According to PET-MAD-S 1.6 (machine-learned potential), Co3S4 (Fd-3m) (+1.5% biaxial strain in the (110) plane, other dimensions held) has a strain energy per atom of 5.861 meV atom⁻¹ and an average in-plane normal stress (+ tensile, − compressive) of 4.196 GPa.